First-principles data

According to HSE06 (partly with r2SCAN force constants) + T-matrix and Boltzmann transport, substitutional Ca in cubic diamond (carbon) (defect conc. 1E20/cm3, q = +2, 2 unpaired e⁻, excl. free-carrier scattering) (remark: the same calculation in r2SCAN missed its lab check on dopants that give free carriers; leaves out scattering by the defect's spin or reorientation; rough, as its spin state depends on the k-points) has an average phonon-defect scattering rate at 4 THz due to the mass difference only of 0.25 ns⁻¹, an average phonon-defect scattering rate at 6 THz due to the mass difference only of 1.6 ns⁻¹, an average phonon-defect scattering rate at 8 THz due to the mass difference only of 7.5 ns⁻¹, an average phonon-defect scattering rate at 12 THz due to the mass difference only of 140 ns⁻¹, an average phonon-defect scattering rate at 16 THz due to the mass difference only of 130 ns⁻¹ and an average phonon-defect scattering rate at 24 THz due to the mass difference only of 69 ns⁻¹.